Calculated properties

PBEsol+D3(BJ) run on AlBP2 (R3m), at 3 GPa finished: cell volume per atom = 15.1 Å^3/atom